DFT-HSE06 predicts that the (10-10) face of GaCu2PdSc4 (R-3m, rhombohedral) (5.3 Å thin film) (remark: doubtful: it includes the strain energy of another functional's geometry) has a surface energy of 1.5 J/m².
DFT-HSE06 predicts that the (100) face of ZnPdIrCa2 (Imm2, orthorhombic) (6.2 Å thin film) (remark: doubtful: it includes the strain energy of another functional's geometry) has a surface energy of 1.1 J/m².
r2SCAN+SOC gives the (10-10) face of Sn3Pt2RhLa3 (P-62m, hexagonal) (6.6 Å thin film) (remark: doubtful: it includes the strain energy of another functional's geometry) a surface energy of 1.2 J/m².
WC gives the (001) face of SnBa2Te3 (C2/c, monoclinic) (4.5 Å thin film) (remark: doubtful: it includes the strain energy of another functional's geometry) a surface energy of 0.5 J/m².
HISS gives the (010) surface of Rb3Li2I5 (Immm) (9.1 Å film) (remark: doubtful: it includes the strain energy of another functional's geometry) a surface energy of 0.1 J/m².
DFT-HSE06 predicts that the (110) face of NiPdSb (F-43m, cubic) (8.3 Å thin film) (remark: doubtful: it includes the strain energy of another functional's geometry) has a surface energy of 1.1 J/m².
r2SCAN+D3(BJ)-ATM predicts that the (11-20) face of Cu6ZrHf (R-3, rhombohedral) (3.7 Å thin film) (remark: doubtful: it includes the strain energy of another functional's geometry) has a surface energy of 2.2 J/m².
SG4 predicts that the (010) face of In2RuMg (Cmcm, orthorhombic) (10.5 Å thin film) (remark: doubtful: it includes the strain energy of another functional's geometry) has a surface energy of 0.9 J/m².